DFT results

When Mg substituting for Si at the (112)[1-10] symmetric tilt grain boundary in C11b MoSi2 (1.22 solute atoms per nm²) is calculated with r²SCAN (remark: not checked against measurements), the E_seg (best site, relative to the matching site in bulk MoSi₂, negative if bound) is -0.50 eV.